Simulation summary

According to GGA-PBEsol, hexagonal NaNbS2 (P-6m2, #187) (-3% biaxial strain in the (0001) plane, other dimensions held) has an average electron effective mass of 0.46 m_e.
According to PET-OMat-S (machine-learned potential), cubic PbCuTiH6 (F-43m, #216) has a formation energy of 0.23 eV atom⁻¹.